Computed values

| formula | symmetry | system | theory | remark | magnetization M [μ_B/atom] |
|---|---|---|---|---|---|
| Co3Fe | R-3m | - | HSE06 | - | 2.12 |
| (100) PtCo2 surface | Pnma | 5.1 Å thick film | r²SCAN | - | 1.50 |
| (100) CoCaSb2 surface | P4/nmm | 8.5 Å thick film | r²SCAN | - | 0.49 |
| CoMgNa2F6 | R3 | - | r²SCAN | - | 0.30 |
| AuFeLa3 | C2/m | - | PBEsol | - | 0.11 |
| ReLiNaI6 | P312 | - | HSE06 | not the ground state | 0.33 |
| BiTb2O2 | I4/mmm | - | MS-B86bl | - | 2.38 |
| wolframite-type NiMoO4 | P2/c | - | PBEsol | not the ground state | 0.33 |
| (010) NpLi2Na2O5 surface | Cm | 6.7 Å thick film | HSE12s | - | 0.10 |
| RhPd3 | I4/mmm | - | HSE06 | - | 0.71 |
| (001) CmAs surface | Fm-3m | 14.5 Å thick film | optB86b-vdW+SOC | - | 3.29 |
| (11-20) Co4Ir3 surface | R3m | 3.9 Å thick film | r²SCAN | - | 1.15 |
| (110) Cu3CoSc4 surface | P4/mmm | 8.9 Å thick film | HSE06 | - | 0.07 |
| Ti2CoGa3 | P63/mmc | (10-10) surface, 8.7 Å film | LDA | - | 0.07 |
| Ba3RuO5 | Immm | - | OFR2 | - | 0.10 |
| (100) ZnCoIr2 surface | I-4m2 | 7.4 Å thick film | r²SCAN | - | 0.54 |
| (001) neptunium monoantimonide surface | Fm-3m | 9.2 Å thick film | PBEsol | - | 1.99 |
| molybdenum(IV) bromide | C2/m | - | TASK | - | 0.20 |
| (100) Zn2CoMn surface | I4/mmm | 5.5 Å thick film | r²SCAN | - | 1.32 |
| ErSCl | Pmmn | sheet, 2 layers | HSE06+D3(BJ) | - | 1.00 |
| (001) CrMo surface | Fd-3m | 12.0 Å thick film | PBEsol | doubtful | 0.38 |
| Ca2RuIrO6 | C2/m | - | r²SCAN | doubtful: the run may have ended in a false, metastable or unconverged electronic or spin state | 0.19 |
| FeCr2Se4 | C2/m | (110) surface, 10.2 Å film | PBEsol+SOC | - | 1.04 |
| AuCoO2 | R-3m | (11-20) surface, 10.0 Å film | r²SCAN+rVV10 | - | 0.28 |
| (10-11) Mn2SrF6 surface | P-31m | 7.0 Å thick film | HISS | - | 1.11 |
| (100) FeEuO3 surface | Pnma | 5.3 Å thick film | HSE06 | not the ground state; doubtful: the cells may be in different spin or electronic states, so their differences needn't come from the stated change | 2.00 |
| GaPt3Fe | C2/c | - | HISS | - | 0.86 |
| V7CrC4O4 | Cm | - | PBEsol | - | 0.07 |
| (001) MnMgF4 surface | C2/c | 3.6 Å thick film | PBEsol | - | 0.83 |
| Mn5Al | Cmmm | - | PBEsol | - | 0.56 |
| Pt3CuNi4Co2 | C2 | - | r²SCAN | - | 0.79 |
| Co2Fe6N | - | film with its surfaces parallel to the (101) planes, thickness ≈ 8 Å, indices referred to the ordered cell, Mn substituted for the outermost Co | HSE06 | - | 2.68 |